| compound | symmetry | case | theory | remark | result |
|---|---|---|---|---|---|
| Rb3KAu3Br | R-3m | - | r2SCAN meta-GGA | with spin-orbit coupling | energy above competing phases 71 meV/atom |
| orthorhombic Zr₃AlC | Cmcm, No. 63 | - | r2SCAN meta-GGA | - | density 5.70 g/cm³; energy above competing phases 2 meV/atom; cohesive energy 6.34 eV/atom; states at Fermi level 0.67 per eV per atom |
| orthorhombic Sc₃B₄O | Imm2, No. 44 | - | r2SCAN meta-GGA | - | shear modulus 110 GPa; Young's modulus 268 GPa |
| rhombohedral BeTe | R3m, No. 160 | - | r2SCAN meta-GGA | - | net moment 0.00 μB/atom |
| RuPt | P4/nmm | - | r2SCAN meta-GGA | - | net moment 0.00 μB/atom |
| AgAuGa2Te4 | I-4 | temperature: 300 | Boltzmann equation in PET-MAD, on a structure that the potential relaxed and DFT didn't | - | mean width of the phonons, as a share of their frequency, at 300 K by the Boltzmann equation in a learned potential 13.72 % |
| monoclinic Mn₂TiO₆ | C2/m, No. 12 | - | r²SCAN+U | - | lowest optical vibration at Γ 141 cm⁻¹ |
| Li2MgAlBTe5 | C2221 | - | B3LYP, of the electrons alone, at long wavelengths | - | birefringence 0.093; refractive index 2.384 |